First-principles data

* Al1 O6 Sc1 Y2(11-20) slab (#148), 8.2 Å film: HSE03 calculated smallest direct gap 4.889 eV
* 1T-platinum(IV) selenide, Be_Pt, 1 in 9: DFT (LDA) density of states within about 0.4 eV of the Fermi level 0.282 states/eV per atom
* Al4 Au1 Ca2 Pd3 (#115), Na_Ca, 1 in 8: DFT-r2SCAN density of states within about 0.4 eV of the Fermi level 0.439 states/eV per atom
* ScNbO4 (scandium orthoniobate) (#30), Sb_Nb, 1 in 8: DFT-r2SCAN substitution energy 4.89 eV
* C8 Nb2 Sc2 Ti1 Zr3 (#12): DFT-r2SCAN density 5.983 g/cm³, mean distance to the nearest neighbour 2.270 Å, lattice constant a 11.19 Å, lattice constant b 6.492 Å, lattice constant c 6.486 Å, β of the conventional cell 125.2 °
* Ba2MgGa7 (P-4m2), La substituting for Ba, 25% La: TM (remark: doubtful) density of states within about 0.4 eV of the Fermi level 0.322 states/eV per atom
* In1 Np2 Pt2(100) slab (#127), 7.6 Å film: DFT-r2SCAN density of states within about 0.2 eV of the Fermi level 0.783 states/eV per atom, spin polarisation near the Fermi level 41.52 %, largest spin moment on one atom 4.034 μB
* N3 Ti2 Zr1 (#164), v_Ti× (site 3 of 3), 48-atom cell, from the pure elements: DFT-r2SCAN formation energy 3.52 eV
* Ag2 La1 Y1 (#123): DFT-HSE06 (remark: doubtful: it includes the strain energy of another functional's geometry) formation energy -0.31 eV per atom
* C1 Mg2 Sc6 (#225), N_i×, 36-atom cell: TM (remark: doubtful: the average over energy may be far from the value at the Fermi level itself, and can even change the other way) density of states within about 0.4 eV of the Fermi level 1.012 states/eV per atom
* Co3 Ge3 Mo1 Si1 (#1): PET-OMat-S (machine-learned potential) shear modulus (Hill average) 68.71 GPa, Young's modulus (Hill average) 179.9 GPa, highest zone-centre vibration of the computed cell 396.1 cm⁻¹, energy of mixing from MoCo3Si4 and MoCo3Ge4 in the R3 structure 10.22 meV/atom, Poisson's ratio (Hill average) 0.309, longitudinal speed of sound in a polycrystal 5.528 km/s
* Hf1 S2 Se2 Zr1 (#10): r²SCAN+D3(BJ) calculated widest gap near the Fermi level 0.776 eV, calculated gap between filled and empty levels 0.776 eV
* AuAgIn4 (P4/mmm): r²SCAN+SOC density of states within about 0.4 eV of the Fermi level 0.318 states/eV per atom
* Cu1 Na1 O16 P6 (#12): N12 (remark: doubtful: the cell and its end members may not have kept one structure) energy of mixing from NaP3O8 and CuP3O8 in the C2/m structure 12.28 meV/atom
* Ag1 S1 Se1 Y1 (#4): DFT-r2SCAN electron effective mass 0.43 electron masses
* Ag1 S1 Sr1 Te2 Y1 (#63), Ag_Y×, 36-atom cell, from the pure elements: DFT (LDA) (remark: doubtful: it includes the strain energy of another functional's geometry) formation energy 5.54 eV
* YSiTe3, neutral Si-on-Te antisite in a sheet, 40-atom cell: DFT-HSE06 ionization energy 6.04 eV
* Os1 Sc6 Te2 (#189), Br_Te, 1 in 6: SG4 (remark: doubtful: it includes the strain energy of another functional's geometry) substitution energy 1.15 eV
* As2 S1 Sc6 Se3 (#5): DFT-PBEsol density of states within about 0.4 eV of the Fermi level 0.446 states/eV per atom, shear modulus (Hill average) 54.50 GPa, Young's modulus (Hill average) 136.7 GPa, highest zone-centre vibration of the computed cell 311.9 cm⁻¹, energy of mixing from Sc3AsSe2 and Sc3AsS2 in the Immm structure 0.332 meV/atom, Poisson's ratio (Hill average) 0.254
* Al1 Ga2 In2 N5 (#119), Ga_In×, 50-atom cell: DFT-HSE06 calculated widest gap near the Fermi level 2.015 eV, calculated gap between filled and empty levels 2.015 eV
* Cu3PSe4 (copper selenophosphate) (#215), v_Se×, 32-atom cell: DFT-HSE06 density of states within about 0.4 eV of the Fermi level 0.127 states/eV per atom
* Ti2NbRh3 (P4/mmm): DFT-PBEsol formation energy -0.65 eV per atom
* Pt3 Sn1(0001) slab (#194), 6.9 Å film: DFT-HSE06 density of states within about 0.2 eV of the Fermi level 0.658 states/eV per atom
* Al7 Rh2 Ru5 (#10), Si_Al (site 3 of 4), 1 in 14: DFT (LDA) density of states within about 0.4 eV of the Fermi level 0.565 states/eV per atom
* β-tellurium(VI) oxide(10-10) slab, 5.7 Å film: DFT-HSE06 ionization energy 9.79 eV
* orthorhombic copper metagermanate (#51): PBEsol+D3(BJ) (remark: not the ground state; doubtful) largest spin moment on one atom 0.594 μB
* In1 Pd2 Th2(100) slab (#127), 15.6 Å film: BEEF-vdW (remark: doubtful: it includes the strain energy of another functional's geometry) surface energy 1.48 J/m²
* Al4 La1 Sc1 (#51), Cd_Al (site 1 of 3), 1 in 16: DFT-PBEsol density of states within about 0.4 eV of the Fermi level 0.605 states/eV per atom
* Mg1 S7 Zn6 (#160), v_Zn× (site 4 of 6), 42-atom cell: DFT-r2SCAN (remark: doubtful: the moment doesn't fit the electron count, so bands are partly filled on this k-mesh) net spin moment of the cell 1.75 μB, largest spin moment on one atom 0.264 μB
* Pt1 Se1 Te1 (#164): DFT (LDA) density of states within about 0.2 eV of the Fermi level 0.366 states/eV per atom
* γ-Nb4N3: DFT-HSE06 density of states within about 0.4 eV of the Fermi level 0.316 states/eV per atom
* La1 Rb1 S2 (#166), v_Rb×, 28-atom cell: DFT-PBEsol (remark: doubtful) net spin moment of the cell 0.483 μB, largest spin moment on one atom 0.028 μB